Simulation summary

1. gallium orthoniobate in C2/m, at T = 600 K: r2SCAN meta-GGA median free path ℓ of the phonons that carry heat 19 nm, median group velocity v_g of the heat carriers 3.3 km/s, median lifetime of heat-carrying phonons 4.8 ps
2. Sr2CuGaO3S in P4/nmm, at T = 300 K: r2SCAN meta-GGA median free path ℓ of the phonons that carry heat 6.2 nm, median group velocity v_g of the heat carriers 2.6 km/s, median lifetime of heat-carrying phonons 3.0 ps
3. SrMgNi(PO4)2 in P-1, at T = 300 K: r2SCAN+U median free path ℓ of the phonons that carry heat 26 nm, median group velocity v_g of the heat carriers 3.3 km/s, median lifetime of heat-carrying phonons 6.5 ps
4. GeTeSe in P1, at 300 K: r2SCAN+rVV10 median free path ℓ of the phonons that carry heat 14 nm, median group velocity v_g of the heat carriers 1.5 km/s, median lifetime of heat-carrying phonons 9.0 ps